Formula & Symmetry & Case & Method & Remark & Result \\
\hline
β-Ga2O3 & C2/m & In on Ga's site next to a vacancy of O, in its lowest form at each charge & hybrid DFT (HSE06) & the pair may not be bound; not checked against measurements & E$_f$(strained) − E$_f$(unstrained) for q = +2 at E$_F$ = E$_{VBM}$, hydrostatic ΔV/V$_0$ = -1.5% 205 meV; E$_f$(strained) − E$_f$(unstrained) for q = +2 at E$_F$ = E$_{VBM}$, hydrostatic ΔV/V$_0$ = +1.5% -213 meV; change in defect formation energy at -2% biaxial strain in the (001) plane for charge state +2, with the Fermi level at the VBM 251 meV; change in defect formation energy at +2% biaxial strain in the (001) plane for charge state +2, with the Fermi level at the VBM -164 meV; formation energy change ΔE$_{form}$ at the VBM for defect charge +2 (uniaxial stress ∥ [100], -1% strain) -15 meV; formation energy change ΔE$_{form}$ at the VBM for defect charge +2 (uniaxial stress ∥ [100], +1% strain) 10 meV \\
wurtzite GaN & - & As–Fe complex (AsN–FeGa), charge-state-specific ground-state geometry & hybrid DFT (HSE06) & not checked against measurements & E$_f$(strained) − E$_f$(unstrained) for q = -1 at E$_F$ = E$_{VBM}$, hydrostatic ΔV/V$_0$ = -1.5% 353 meV; E$_f$(strained) − E$_f$(unstrained) for q = -1 at E$_F$ = E$_{VBM}$, hydrostatic ΔV/V$_0$ = +1.5% -346 meV; change in defect formation energy at -2% biaxial strain in the (001) plane for charge state -1, with the Fermi level at the VBM 686 meV; change in defect formation energy at +2% biaxial strain in the (001) plane for charge state -1, with the Fermi level at the VBM -837 meV; formation enthalpy change of the defect in charge state -1 with uniaxial loading along [100] to -1% strain, preferred orientation, Fermi energy at the valence-band edge 72 meV; formation enthalpy change of the defect in charge state -1 with uniaxial loading along [100] to +1% strain, preferred orientation, Fermi energy at the valence-band edge -164 meV \\
corundum (Al$_2$O$_3$) & - & Mg–N complex (MgAl–NO), charge-state-specific ground-state geometry & hybrid DFT (HSE06) & the supercell may bias an open shell's anisotropy; not checked against measurements & E$_f$(strained) − E$_f$(unstrained) for q = +1 at E$_F$ = E$_{VBM}$, hydrostatic ΔV/V$_0$ = -1.5% 206 meV; E$_f$(strained) − E$_f$(unstrained) for q = +1 at E$_F$ = E$_{VBM}$, hydrostatic ΔV/V$_0$ = +1.5% -207 meV; change in defect formation energy at -2% biaxial strain in the (001) plane for charge state +1, with the Fermi level at the VBM 560 meV; change in defect formation energy at +2% biaxial strain in the (001) plane for charge state +1, with the Fermi level at the VBM -400 meV; formation enthalpy change of the defect in charge state +1 with uniaxial loading along [100] to -1% strain, preferred orientation, Fermi energy at the valence-band edge 79 meV; formation enthalpy change of the defect in charge state +1 with uniaxial loading along [100] to +1% strain, preferred orientation, Fermi energy at the valence-band edge -99 meV \\
beta-Si$_3$N$_4$ & - & Al–Mg complex (AlSi–MgSi), charge-state-specific ground-state geometry & hybrid DFT (HSE06) & not checked against measurements & E$_f$(strained) − E$_f$(unstrained) for q = -1 at E$_F$ = E$_{VBM}$, hydrostatic ΔV/V$_0$ = -1.5% 260 meV; E$_f$(strained) − E$_f$(unstrained) for q = -1 at E$_F$ = E$_{VBM}$, hydrostatic ΔV/V$_0$ = +1.5% -269 meV; change in defect formation energy at -2% biaxial strain in the (001) plane for charge state -1, with the Fermi level at the VBM 658 meV; change in defect formation energy at +2% biaxial strain in the (001) plane for charge state -1, with the Fermi level at the VBM -831 meV; formation enthalpy change of the defect in charge state -1 with uniaxial loading along [100] to -1% strain, preferred orientation, Fermi energy at the valence-band edge 60 meV; formation enthalpy change of the defect in charge state -1 with uniaxial loading along [100] to +1% strain, preferred orientation, Fermi energy at the valence-band edge -170 meV \\
face-centered cubic Au & - & substitutional S atom (SAu) & DFT-PBEsol & this method missed its lab check & formation energy relative to the unstrained crystal at -1.5% hydrostatic volume strain 16 meV; formation energy relative to the unstrained crystal at +1.5% hydrostatic volume strain -27 meV; ΔE$_f$ at -2% biaxial strain in the (111) plane, lowest-energy defect orientation -29 meV; change in defect formation energy at -1% strain under uniaxial stress along [100], most favorable orientation -2 meV; change in defect formation energy at +1% strain under uniaxial stress along [100], most favorable orientation -6 meV \\
bromellite (BeO) & - & Li–Li complex (LiBe–LiBe), charge-state-specific ground-state geometry & hybrid DFT (HSE06) & not checked against measurements & E$_f$(strained) − E$_f$(unstrained) for q = -1 at E$_F$ = E$_{VBM}$, hydrostatic ΔV/V$_0$ = -1.5% 214 meV; E$_f$(strained) − E$_f$(unstrained) for q = -1 at E$_F$ = E$_{VBM}$, hydrostatic ΔV/V$_0$ = +1.5% -215 meV; change in defect formation energy at -2% biaxial strain in the (001) plane for charge state -1, with the Fermi level at the VBM 554 meV; change in defect formation energy at +2% biaxial strain in the (001) plane for charge state -1, with the Fermi level at the VBM -712 meV; formation enthalpy change of the defect in charge state -1 with uniaxial loading along [100] to -1% strain, preferred orientation, Fermi energy at the valence-band edge 109 meV; formation enthalpy change of the defect in charge state -1 with uniaxial loading along [100] to +1% strain, preferred orientation, Fermi energy at the valence-band edge -139 meV \\
rutile GeO$_2$ & #136 & Sc incorporated on the Ge sublattice (ScGe), charge-state-specific ground-state geometry & hybrid DFT (HSE06) & the supercell may bias an open shell's anisotropy; not checked against measurements & hydrostatic strain-induced shift in formation energy for charge state q = 0 at ΔV/V = -1.5% 227 meV; hydrostatic strain-induced shift in formation energy for charge state q = 0 at ΔV/V = +1.5% -219 meV; change in defect formation energy at -2% biaxial strain in the (001) plane for charge state 0 355 meV; change in defect formation energy at +2% biaxial strain in the (001) plane for charge state 0 -283 meV; change in defect formation energy at -1% strain under uniaxial stress along [100], charge state 0 42 meV; change in defect formation energy at +1% strain under uniaxial stress along [100], charge state 0 -45 meV \\
4H-SiC & - & B–S complex (BC–SC), charge-state-specific ground-state geometry & hybrid DFT (HSE06) & not checked against measurements & E$_f$(strained) − E$_f$(unstrained) for q = +1 at E$_F$ = E$_{VBM}$, hydrostatic ΔV/V$_0$ = -1.5% 312 meV; E$_f$(strained) − E$_f$(unstrained) for q = +1 at E$_F$ = E$_{VBM}$, hydrostatic ΔV/V$_0$ = +1.5% -306 meV; change in defect formation energy at -2% biaxial strain in the (001) plane for charge state +1, with the Fermi level at the VBM 861 meV; change in defect formation energy at +2% biaxial strain in the (001) plane for charge state +1, with the Fermi level at the VBM -659 meV; formation enthalpy change of the defect in charge state +1 with uniaxial loading along [100] to -1% strain, preferred orientation, Fermi energy at the valence-band edge 218 meV; formation enthalpy change of the defect in charge state +1 with uniaxial loading along [100] to +1% strain, preferred orientation, Fermi energy at the valence-band edge -116 meV \\
monoclinic ZrO$_2$ & #14 & C–Ti complex (CO–TiZr), charge-state-specific ground-state geometry & hybrid DFT (HSE06) & not checked against measurements & E$_f$(strained) − E$_f$(unstrained) for q = -2 at E$_F$ = E$_{VBM}$, hydrostatic ΔV/V$_0$ = -1.5% 64 meV; E$_f$(strained) − E$_f$(unstrained) for q = -2 at E$_F$ = E$_{VBM}$, hydrostatic ΔV/V$_0$ = +1.5% -32 meV; change in defect formation energy at -2% biaxial strain in the (001) plane for charge state -2, with the Fermi level at the VBM 218 meV; change in defect formation energy at +2% biaxial strain in the (001) plane for charge state -2, with the Fermi level at the VBM -135 meV; formation energy change ΔE$_{form}$ at the VBM for defect charge -2 (uniaxial stress ∥ [100], -1% strain) 90 meV; formation energy change ΔE$_{form}$ at the VBM for defect charge -2 (uniaxial stress ∥ [100], +1% strain) -82 meV \\
zircon-type HfSiO$_4$ & - & Si–vacancy complex (SiHf–VHf), charge-state-specific ground-state geometry & hybrid DFT (HSE06) & the supercell may bias an open shell's anisotropy; not checked against measurements & E$_f$(strained) − E$_f$(unstrained) for q = -1 at E$_F$ = E$_{VBM}$, hydrostatic ΔV/V$_0$ = -1.5% 116 meV; E$_f$(strained) − E$_f$(unstrained) for q = -1 at E$_F$ = E$_{VBM}$, hydrostatic ΔV/V$_0$ = +1.5% -194 meV; change in defect formation energy at -2% biaxial strain in the (001) plane for charge state -1, with the Fermi level at the VBM -247 meV; change in defect formation energy at +2% biaxial strain in the (001) plane for charge state -1, with the Fermi level at the VBM -262 meV; formation enthalpy change of the defect in charge state -1 with uniaxial loading along [100] to -1% strain, preferred orientation, Fermi energy at the valence-band edge -72 meV; formation enthalpy change of the defect in charge state -1 with uniaxial loading along [100] to +1% strain, preferred orientation, Fermi energy at the valence-band edge -76 meV \\
w-AlN & - & C–Zn complex (CN–ZnAl), charge-state-specific ground-state geometry & hybrid DFT (HSE06) & not checked against measurements & E$_f$(strained) − E$_f$(unstrained) for q = -1 at E$_F$ = E$_{VBM}$, hydrostatic ΔV/V$_0$ = -1.5% 151 meV; E$_f$(strained) − E$_f$(unstrained) for q = -1 at E$_F$ = E$_{VBM}$, hydrostatic ΔV/V$_0$ = +1.5% -151 meV; change in defect formation energy at -2% biaxial strain in the (001) plane for charge state -1, with the Fermi level at the VBM 610 meV; change in defect formation energy at +2% biaxial strain in the (001) plane for charge state -1, with the Fermi level at the VBM -612 meV; formation energy change ΔE$_{form}$ at the VBM for defect charge -1 (uniaxial stress ∥ [100], -1% strain) 112 meV; formation energy change ΔE$_{form}$ at the VBM for defect charge -1 (uniaxial stress ∥ [100], +1% strain) -113 meV \\
sinoite (Si$_2$N$_2$O) & - & B–vacancy complex (BSi–VO), charge-state-specific ground-state geometry & hybrid DFT (HSE06) & not checked against measurements & E$_f$(strained) − E$_f$(unstrained) for q = -1 at E$_F$ = E$_{VBM}$, hydrostatic ΔV/V$_0$ = -1.5% -44 meV; E$_f$(strained) − E$_f$(unstrained) for q = -1 at E$_F$ = E$_{VBM}$, hydrostatic ΔV/V$_0$ = +1.5% 48 meV; change in defect formation energy at +2% biaxial strain in the (001) plane for charge state -1, with the Fermi level at the VBM -33 meV; formation energy change ΔE$_{form}$ at the VBM for defect charge -1 (uniaxial stress ∥ [100], -1% strain) 33 meV; formation energy change ΔE$_{form}$ at the VBM for defect charge -1 (uniaxial stress ∥ [100], +1% strain) -58 meV \\
MgO & #225 & Na–Ti complex (NaMg–TiMg), charge-state-specific ground-state geometry & hybrid DFT (HSE06) & the supercell may bias an open shell's anisotropy; not checked against measurements & hydrostatic strain-induced shift in formation energy for charge state q = 0 at ΔV/V = -1.5% 95 meV; hydrostatic strain-induced shift in formation energy for charge state q = 0 at ΔV/V = +1.5% -92 meV; change in defect formation energy at -2% biaxial strain in the (001) plane, most favorable orientation, charge state 0 153 meV; change in defect formation energy at +2% biaxial strain in the (001) plane, most favorable orientation, charge state 0 -195 meV; strain-induced shift in formation energy for the lowest-energy defect orientation, uniaxial stress along [110], -1% strain, q = 0 31 meV; strain-induced shift in formation energy for the lowest-energy defect orientation, uniaxial stress along [110], +1% strain, q = 0 -50 meV \\
zinc-blende GaSb & #216 & Ti incorporated on the Ga sublattice (TiGa), charge-state-specific ground-state geometry & hybrid DFT (HSE06) & not checked against measurements & E$_f$(strained) − E$_f$(unstrained) for q = -1 at E$_F$ = E$_{VBM}$, hydrostatic ΔV/V$_0$ = -1.5% 48 meV; E$_f$(strained) − E$_f$(unstrained) for q = -1 at E$_F$ = E$_{VBM}$, hydrostatic ΔV/V$_0$ = +1.5% -48 meV; formation energy shift for q = -1 at E$_F$ = E$_V$ under -2% in-plane biaxial strain on (001), energetically preferred orientation -23 meV; formation energy shift for q = -1 at E$_F$ = E$_V$ under +2% in-plane biaxial strain on (001), energetically preferred orientation -227 meV; formation enthalpy change of the defect in charge state -1 with uniaxial loading along [110] to -1% strain, preferred orientation, Fermi energy at the valence-band edge -44 meV; formation enthalpy change of the defect in charge state -1 with uniaxial loading along [110] to +1% strain, preferred orientation, Fermi energy at the valence-band edge -54 meV \\
zircon (ZrSiO$_4$) & - & F–N complex (FO–NO), charge-state-specific ground-state geometry & hybrid DFT (HSE06) & the supercell may bias an open shell's anisotropy; not checked against measurements & E$_f$(strained) − E$_f$(unstrained) for q = +1 at E$_F$ = E$_{VBM}$, hydrostatic ΔV/V$_0$ = -1.5% 83 meV; E$_f$(strained) − E$_f$(unstrained) for q = +1 at E$_F$ = E$_{VBM}$, hydrostatic ΔV/V$_0$ = +1.5% -82 meV; change in defect formation energy at -2% biaxial strain in the (001) plane for charge state +1, with the Fermi level at the VBM 144 meV; change in defect formation energy at +2% biaxial strain in the (001) plane for charge state +1, with the Fermi level at the VBM -112 meV; formation enthalpy change of the defect in charge state +1 with uniaxial loading along [100] to -1% strain, preferred orientation, Fermi energy at the valence-band edge -26 meV; formation enthalpy change of the defect in charge state +1 with uniaxial loading along [100] to +1% strain, preferred orientation, Fermi energy at the valence-band edge -90 meV \\
CuAu-I ordered In$_{0.5}$Ga$_{0.5}$As & - & Be–S complex (BeGa–SAs), ordered alloy, lowest-energy configuration for each charge state & hybrid DFT (HSE06) & not checked against measurements & hydrostatic strain-induced shift in formation energy for charge state q = 0 at ΔV/V = -1.5% -112 meV; hydrostatic strain-induced shift in formation energy for charge state q = 0 at ΔV/V = +1.5% 106 meV; change in defect formation energy at -2% biaxial strain in the (001) plane for charge state 0 -165 meV; change in defect formation energy at +2% biaxial strain in the (001) plane for charge state 0 142 meV; ΔE$_{form}$ (-1% strain, uniaxial stress ∥ [100] of tetragonal cell, q = 0, most stable orientation) -43 meV; ΔE$_{form}$ (+1% strain, uniaxial stress ∥ [100] of tetragonal cell, q = 0, most stable orientation) 32 meV \\
cubic In$_2$O$_3$ & - & N–Zr complex (NO–ZrIn), charge-state-specific ground-state geometry & hybrid DFT (HSE06) & not checked against measurements & hydrostatic strain-induced shift in formation energy for charge state q = 0 at ΔV/V = -1.5% 17 meV; hydrostatic strain-induced shift in formation energy for charge state q = 0 at ΔV/V = +1.5% -15 meV; change in defect formation energy at -2% biaxial strain in the (001) plane, most favorable orientation, charge state 0 6 meV; change in defect formation energy at +2% biaxial strain in the (001) plane, most favorable orientation, charge state 0 -44 meV; strain-induced shift in formation energy for the lowest-energy defect orientation, uniaxial stress along [110], -1% strain, q = 0 -1 meV; strain-induced shift in formation energy for the lowest-energy defect orientation, uniaxial stress along [110], +1% strain, q = 0 -14 meV \\
HfO$_2$ & #29 & Mg–Zr complex (MgHf–ZrHf), charge-state-specific ground-state geometry & hybrid DFT (HSE06) & not checked against measurements & hydrostatic strain-induced shift in formation energy for charge state q = 0 at ΔV/V = -1.5% 58 meV; hydrostatic strain-induced shift in formation energy for charge state q = 0 at ΔV/V = +1.5% -67 meV; change in defect formation energy at -2% biaxial strain in the (001) plane for charge state 0 -70 meV; change in defect formation energy at +2% biaxial strain in the (001) plane for charge state 0 -1 meV; change in defect formation energy at -1% strain under uniaxial stress along [100], charge state 0 -54 meV; change in defect formation energy at +1% strain under uniaxial stress along [100], charge state 0 47 meV \\
cubic BN & - & Mg–Si complex (MgB–SiB), charge-state-specific ground-state geometry & hybrid DFT (HSE06) & not checked against measurements & hydrostatic strain-induced shift in formation energy for charge state q = 0 at ΔV/V = -1.5% 633 meV; hydrostatic strain-induced shift in formation energy for charge state q = 0 at ΔV/V = +1.5% -618 meV; change in defect formation energy at -2% biaxial strain in the (001) plane, most favorable orientation, charge state 0 1250 meV; change in defect formation energy at +2% biaxial strain in the (001) plane, most favorable orientation, charge state 0 -1322 meV; strain-induced shift in formation energy for the lowest-energy defect orientation, uniaxial stress along [110], -1% strain, q = 0 300 meV; strain-induced shift in formation energy for the lowest-energy defect orientation, uniaxial stress along [110], +1% strain, q = 0 -355 meV \\
diamond-cubic Ge & - & Bi–C complex (BiGe–CGe), charge-state-specific ground-state geometry & hybrid DFT (HSE06) & - & E$_f$(strained) − E$_f$(unstrained) for q = -1 at E$_F$ = E$_{VBM}$, hydrostatic ΔV/V$_0$ = -1.5% -37 meV; E$_f$(strained) − E$_f$(unstrained) for q = -1 at E$_F$ = E$_{VBM}$, hydrostatic ΔV/V$_0$ = +1.5% 30 meV; formation energy shift for q = -1 at E$_F$ = E$_V$ under -2% in-plane biaxial strain on (001), energetically preferred orientation -202 meV; formation energy shift for q = -1 at E$_F$ = E$_V$ under +2% in-plane biaxial strain on (001), energetically preferred orientation -160 meV; formation enthalpy change of the defect in charge state -1 with uniaxial loading along [110] to -1% strain, preferred orientation, Fermi energy at the valence-band edge -139 meV; formation enthalpy change of the defect in charge state -1 with uniaxial loading along [110] to +1% strain, preferred orientation, Fermi energy at the valence-band edge -89 meV \\
hexagonal La$_2$O$_3$ & - & Zr–vacancy complex (ZrLa–VO), charge-state-specific ground-state geometry & hybrid DFT (HSE06) & the supercell may bias an open shell's anisotropy; not checked against measurements & E$_f$(strained) − E$_f$(unstrained) for q = +2 at E$_F$ = E$_{VBM}$, hydrostatic ΔV/V$_0$ = -1.5% -86 meV; E$_f$(strained) − E$_f$(unstrained) for q = +2 at E$_F$ = E$_{VBM}$, hydrostatic ΔV/V$_0$ = +1.5% 65 meV; change in defect formation energy at -2% biaxial strain in the (001) plane for charge state +2, with the Fermi level at the VBM -368 meV; formation enthalpy change of the defect in charge state +2 with uniaxial loading along [100] to -1% strain, preferred orientation, Fermi energy at the valence-band edge 25 meV; formation enthalpy change of the defect in charge state +2 with uniaxial loading along [100] to +1% strain, preferred orientation, Fermi energy at the valence-band edge 53 meV \\
α-CaF$_2$ & - & Y–F complex ($\mathrm{Y_{Ca}}$–$\mathrm{F_{i}}$), charge-state-specific ground-state geometry & hybrid DFT (HSE06) & the supercell may bias an open shell's anisotropy; not checked against measurements & E$_f$(strained) − E$_f$(unstrained) for q = +1 at E$_F$ = E$_{VBM}$, hydrostatic ΔV/V$_0$ = -1.5% 54 meV; E$_f$(strained) − E$_f$(unstrained) for q = +1 at E$_F$ = E$_{VBM}$, hydrostatic ΔV/V$_0$ = +1.5% -51 meV; formation energy shift for q = +1 at E$_F$ = E$_V$ under -2% in-plane biaxial strain on (001), energetically preferred orientation 155 meV; formation energy shift for q = +1 at E$_F$ = E$_V$ under +2% in-plane biaxial strain on (001), energetically preferred orientation 2 meV; formation enthalpy change of the defect in charge state +1 with uniaxial loading along [110] to -1% strain, preferred orientation, Fermi energy at the valence-band edge 5 meV; formation enthalpy change of the defect in charge state +1 with uniaxial loading along [110] to +1% strain, preferred orientation, Fermi energy at the valence-band edge -12 meV \\
zinc-blende GaAs & #216 & Be–Te complex (BeGa–TeAs), charge-state-specific ground-state geometry & hybrid DFT (HSE06) & - & hydrostatic strain-induced shift in formation energy for charge state q = 0 at ΔV/V = -1.5% -8 meV; hydrostatic strain-induced shift in formation energy for charge state q = 0 at ΔV/V = +1.5% 6 meV; change in defect formation energy at -2% biaxial strain in the (001) plane, most favorable orientation, charge state 0 -15 meV; change in defect formation energy at +2% biaxial strain in the (001) plane, most favorable orientation, charge state 0 7 meV; strain-induced shift in formation energy for the lowest-energy defect orientation, uniaxial stress along [110], -1% strain, q = 0 -5 meV; strain-induced shift in formation energy for the lowest-energy defect orientation, uniaxial stress along [110], +1% strain, q = 0 1 meV \\